First-principles data

When an F atom (in a molecule with no bond to the surface; bonded to Cl; one of 2 alike) of intact adsorbed ClF3 on amorphous Al<sub>2</sub>O<sub>3</sub> with 7.2 F atoms/nm² (surface coverage 0.90 nm⁻²) is calculated with r2SCAN ΔSCF on r2SCAN+rVV10 geometries (remark: not checked against measurements; one small patch, and a learned potential made the glass; the surface is metastable, as it has a lower form; partly dissociated, with a bond stretched by over 18%; a bond of the surface opens; less sure, as electrons probably drifted into a level that the hole pulls down), the ΔBE(F 1s) vs. F bonded to Cl at 1.71 Å in ClF<sub>3</sub>(g) is 1.66 eV and the final-state (screening) part of the F 1s shift (relative to F bonded to Cl in gaseous ClF3, 1.71 Å from its heavy neighbour) is -1.19 eV.
When an F atom (in BF2; bonded to B; one of 2 alike) of reacted BF3 (split into BF2 (on O) and F (on Si)) on a-SiO<sub>2</sub> with OH coverage of 4.1 nm⁻² (surface coverage 0.69 nm⁻²) is calculated with PBEsol ΔSCF on r2SCAN+rVV10 geometries (remark: not checked against measurements; one small patch, and a learned potential made the glass; the surface is metastable, as it has a lower form; other products may be lower), the F 1s core-level shift with respect to B-bound F in gaseous BF<sub>3</sub> is -1.73 eV.
We ran HSE06 ΔSCF on r2SCAN+rVV10 geometries on an F atom (in C4F6, which has no bond to the surface; bonded to C; F-C 1.35 Å; one of 4 alike) of reacted octafluorocyclobutane (split into C4F6 (with no bond to the surface) and 2 × F (on Si)) on bare Si(100), with buckled dimers (p(2×2)) (coverage 0.85 per nm²) (remark: not checked against measurements; other products may be lower) and found that its F 1s core-level shift with respect to C-bound F in gaseous C<sub>4</sub>F<sub>8</sub> is -1.63 eV.
We ran HSE06 ΔSCF on r2SCAN+rVV10 geometries on an F atom (in C5HF6O2, which has no bond to the surface; bonded to C; one of 6 alike) of reacted hexafluoroacetylacetone (enol) (split into C5HF6O2 (with no bond to the surface) and H (on N)) on β-Si3N4(0001) with 6.0 NH2 and 6.0 NH per nm² (coverage 0.67 per nm²) (remark: not checked against measurements; other products may be lower) and found that its ΔE<sub>B</sub>(F 1s) vs. Hhfac(g) (F bound to C, 1.35 Å from its heavy neighbor) is -2.44 eV.